DFT results

formula, space group, case, method, remark, result
Sr3SeS2, "P-3m1, trigonal", -, LDA, doubtful, me* 0.38 m_e
CdGa2SnO6, C2/c, "In substituting for Sn, 1 in 4", HSE06, doubtful: it includes the strain energy of another functional's geometry, energy of substitution 2.80 eV
PdBiS, "P213, cubic", -, PBEsol, -, "near-Fermi-level density of states (DOS, window half-width ≈ 0.4 eV) 0.415 states/eV per atom"
SrMg2Au, "Cmcm, orthorhombic", "(110) slab, 12.3 Å thick film", MACE-MPA-0 (machine-learned potential), -, γ_surf 0.64 J m-2
Cd3O2S, Cc, -, PBEsol, without LO-TO splitting, highest Γ-point phonon frequency 438 cm⁻¹
Sc5Si2Te2, -, "(001) surface slab, thickness ≈ 11 Å, indices referred to the ordered cell, Y substituted for the outermost Sc", HSE06, -, work function φ 2.56 eV
Mg14CuAl, "P-6m2, hexagonal", "neutral V_Mg (next to 2 Cu and 10 Mg), 48-atom host supercell, chemical potentials taken from the elemental phases", HSE06, doubtful: it includes the strain energy of another functional's geometry, defect formation enthalpy ΔHf 0.72 eV
Pt4Ni3Sn, I4/mmm, -, PBEsol, without LO-TO splitting, highest Γ-point phonon frequency 244 cm⁻¹
MnRuCoGa, "F-43m, cubic", "(110) slab, 8.2 Å thick film", HSE06, -, net magnetic moment μ 1.34 μB per atom
FeCo2B, -, "(010) surface slab, ~10 Å thick", HSE06, -, calculated energy gap 0.00 eV
Ca3GaN, "Pm-3m, cubic", "neutral V_N, 35-atom supercell", mBEEF, -, "near-Fermi-level density of states (DOS, window half-width ≈ 0.4 eV) 0.654 states/eV per atom"
LaNi2BiSb, P4/nmm, -, r2SCAN, -, formation energy per atom -0.61 eV per atom
W5MoIr5Cu, "Pm, monoclinic", "vanadium-for-W substitution (site 5 of 5), 1/10 substitution", r2SCAN+SOC, doubtful: it includes the strain energy of another functional's geometry, energy of substitution -0.48 eV
La2TiIr4Ge3, "P-4m2, tetragonal", -, SCAN+rVV10, -, "near-Fermi-level density of states (DOS, window half-width ≈ 0.4 eV) 0.646 states/eV per atom"
MgY3O, "R-3m, rhombohedral", "Cd_Mg, 1/7 substitution", r2SCAN+SOC, -, "near-Fermi-level density of states (DOS, window half-width ≈ 0.4 eV) 0.582 states/eV per atom"
Cr2Al, P-3m1, "(10-10) surface, 7.0 Å film", HISS, -, "near-Fermi-level density of states (DOS, window half-width ≈ 0.2 eV) 0.584 states/eV per atom"